amorphous SiO2 with 4.1 OH/nm², reaction Mo(MeCp)(CO)2(NO) → Mo(MeCp)(CO)(NO)* + CO (Mo(MeCp)(CO)2(NO) = dicarbonyl(methylcyclopentadienyl)(nitrosyl)molybdenum), 1.45 nm² cell
functional: HSE06-D3(BJ)//r2SCAN+rVV10
remark: r2SCAN+rVV10 missed its lab check on barriers; a lower path may exist; one patch of a glass that a learned potential made; the slab has a lower form
reaction barrier from the adsorbed state: 2.11 eV
apparent barrier (transition state vs. separated reactants): 0.79 eV